Compound & Symmetry & Case & Method & Remark & Result & observed \\
\hline
monoclinic double perovskite Sr$_2$LuTaO$_6$ & - & - & HSE06 & - & theoretical energy gap 5.53 eV & - \\
NiPt$_6$Be & Fm$\bar{3}$m & - & r2SCAN & - & largest site-resolved magnetic moment 0.98 Bohr magnetons; μ_0M_s 0.16 T; Fermi-level spin polarization magnitude 23 %; energy by which FM order is favored over the best competing order 16 meV per magnetic atom & - \\
AgInP$_2$Se$_6$ & P$\bar{3}$1c & - & r2SCAN+rVV10 & - & theoretical density 5.14 g/cm3; E$_{compound}$ − E$_{competing}$ phases -21 meV/atom; crystal binding energy relative to isolated atoms 3.23 eV per atom & - \\
ZrNi3 & R-3m & - & PBE & - & total magnetic moment per atom 0.00 μB per atom & - \\
Na2PbI4 & I4/mmm & - & r2SCAN & - & electronic part of the relative permittivity at the r²SCAN level 4.76 & - \\
LiBaAs7 & Ama2 & - & G0W0 with spin-orbit coupling & - & theoretical energy gap 1.62 eV & - \\
TiP$_2$O$_6$ & R$\bar{3}$ & gap: G0W0, wavelength: 589, thickness: 500 & G0W0@r2SCAN & - & theoretical G0W0 band gap used for the scissor correction of the spectrum 4.70 eV & - \\
orthorhombic KCN & Pmmn & - & r2SCAN & - & theoretical density 1.60 g/cm3; crystal binding energy relative to isolated atoms 4.79 eV per atom & KCN (Fm-3m): density 1.553 g/cm³ \\
Na3NbS4 & P-43m & - & r2SCAN & - & theoretical energy gap 3.19 eV & - \\
Ca5Rh9Pb2B2 & P-6m2 & - & r2SCAN & - & theoretical density 8.25 g/cm3; E$_{compound}$ − E$_{competing}$ phases -13 meV/atom; crystal binding energy relative to isolated atoms 4.87 eV per atom; total DOS at the Fermi energy 0.47 per eV per atom & - \\
Ca$_4$In$_2$Te$_5$ & R$\bar{3}$m & - & r2SCAN & - & heat of formation -1.45 eV per atom & - \\
SiPN$_3$ & Cc & - & r2SCAN+rVV10 & - & total magnetic moment per atom 0.00 μB per atom & - \\
BaNiRh$_3$O$_8$ & R$\bar{3}$m & - & r2SCAN+U & the magnetic order is undecided & total magnetic moment per atom 0.00 μB per atom & - \\
Mg3Ni5Ga2H3 & Pmmm & - & r2SCAN & - & theoretical density 6.12 g/cm3; E$_{compound}$ − E$_{competing}$ phases 65 meV/atom; crystal binding energy relative to isolated atoms 3.42 eV per atom; total DOS at the Fermi energy 0.28 per eV per atom & - \\
AgSbP$_2$Se$_6$ & P$\bar{3}$1c & start: r²SCAN & GW (G0W0@r2SCAN) & - & theoretical energy gap 1.81 eV & - \\
NaNbF$_6$ & Fm$\bar{3}$m & - & PBE & - & heat of formation -3.15 eV per atom & - \\
Ni$_2$Sn$_3$As$_3$ & R$\bar{3}$ & spin-unpolarized & r2SCAN & - & heat of formation -0.15 eV per atom & - \\
Sr$_2$CuF$_6$ & Cmce & - & r2SCAN & - & theoretical energy gap 2.57 eV & - \\
RbBa2F5 & C2/c & - & PBE0 & - & electronic band gap at the PBE0 level 7.98 eV & - \\
BeFeF5 & Cmc21 & - & HSE06 & - & bandgap calculated with the HSE06 hybrid functional 5.66 eV & - \\
Fe$_3$O$_4$Br & Cc & - & PBE & - & atomic volume 21.5 Å³ per atom & - \\
MnFe$_2$O$_4$ & I$\bar{4}$ & - & r2SCAN+U & - & theoretical direct gap E$_g$^dir 2.67 eV & - \\
KBiO2 & C2/c & - & HSE06 & - & theoretical direct gap E$_g$^dir 2.71 eV & - \\
cubic ZrOS & - & - & r2SCAN & - & bulk modulus B$_0$ 143 GPa & - \\